DFT results

* beta-silicon nitride, Ir$_{\mathrm{Si}}$ center, charge 0, spin 1/2, about Cs symmetry, nucleus: N with 2 Si at 1.73 Å and 1 Ir at 2.03 Å, 2.03 Å from the atom with the most spin: DFT-HSE06 ¹⁴N HFC principal value A$_{ii}$ (lowest in magnitude) -2.69 MHz, ¹⁴N A-tensor eigenvalue of intermediate magnitude -3.17 MHz, largest-magnitude principal component of the nitrogen-14 hyperfine interaction 5.28 MHz, core polarisation term of the ¹⁴N isotropic HFCC -2.30 MHz
* wurtzite AlN (P63mc), Ca on Al's site next to Hf on Al's site, charge +1, spin 1/2, about C1 symmetry, nucleus: N with 3 Al at 1.90 to 1.94 Å and 1 Ca at 2.19 Å, with the most spin: DFT-HSE06 ¹⁴N HFC principal value A$_{ii}$ (lowest in magnitude) -11.1 MHz, ¹⁴N A-tensor eigenvalue of intermediate magnitude -11.2 MHz, largest-magnitude principal component of the nitrogen-14 hyperfine interaction 96.1 MHz, core polarisation term of the ¹⁴N isotropic HFCC -35.6 MHz